First-principles data

HfGe2 (space group P6222), (0001) surface, 21.0 Å film by HSE -> vacuum work function 3.74 eV
tetragonal Pb5Se2Te3 (100) (space group I4/mmm), 6.7 Å film by mBEEF -> vacuum work function 4.42 eV
IrAu2Zn5 (space group I4/mmm), (100) surface, 6.0 Å film by HSE (remark: doubtful: the cells may differ in a second way, such as a distortion that only some of them made, so their differences needn't come from the stated change) -> vacuum work function 4.49 eV
tetragonal Ir4RuY5 (110) (space group P4/mmm), 4.8 Å film by HSE -> vacuum work function 3.19 eV
hexagonal Fe3As (0001) (space group P63/mmc), 10.5 Å film by BEEF-vdW -> vacuum work function 4.57 eV
tetragonal CrGeO4 (110) (space group I41md), 8.8 Å film by BEEF-vdW -> vacuum work function 6.98 eV
monoclinic Ca6O5F (010) (space group C2/m), 10.1 Å film by r²SCAN -> vacuum work function 3.05 eV
rhombohedral AuMgBa2 (11-20) (space group R3m), 9.5 Å film by SCAN+rVV10 -> vacuum work function 2.77 eV